First-principles data

crystal; symmetry; method; formation energy [eV/atom]; measured
hexagonal SrZnSn; P6_3/mmc; r2SCAN; -0.62; -
tetragonal NbCo3P2; I4/mmm; r2SCAN+rVV10; -0.56; -
MnRu3Si4; R3; r2SCAN; -0.57; -
monoclinic Ta7Si; C2/m; r2SCAN; -0.23; -
triclinic CuIn2WO4; P-1; r2SCAN; -1.49; -
monoclinic Ba2Zn3Se5; Cm; r2SCAN; -1.39; -
tetragonal AgNi2N4F5; I4/mmm; r2SCAN+rVV10; -1.28; -
orthorhombic SrTi3Ag5; Pmma; r2SCAN; -0.10; -
Cu2HfO3; P-1; r2SCAN; -2.05; -
β-tellurium(VI) oxide; -; r2SCAN+rVV10; -1.01; formation enthalpy = -348 kJ/mol (298 K)
rhombohedral tungsten sesquioxide; R-3c; r2SCAN+U; -1.55; -
tetragonal Y3B; I4/mmm; r2SCAN; -0.01; -